First-principles data

* reaction Hf(N(CH3)2)2(NH)* + H* → Hf(N(CH3)2)(NH)* + HN(CH3)2* on Hf/N-terminated HfN(100): RPBE//rev-vdW-DF2 (remark: the program warned about an electronic state; the saddle is only one stage's, and another may be higher; DFT didn't follow the whole path) activation barrier with respect to the separately adsorbed reactants 2.06 eV
* P at the symmetric (10-12)[1-210] tilt GB in Ru (hcp), substituting for Ru, 5.84 solute atoms per nm²: LAK + Landauer transport (remark: the same calculation in r2SCAN missed its lab check on pure metals' clean boundaries; may not be converged) additional specific resistance due to the solute -0.073 fΩ m², RA 0.477 fΩ m², ⟨R⟩, average electron reflection probability 45.5 %, Landauer–Büttiker conductance per unit area 0.9527 ×10¹⁵ S/m²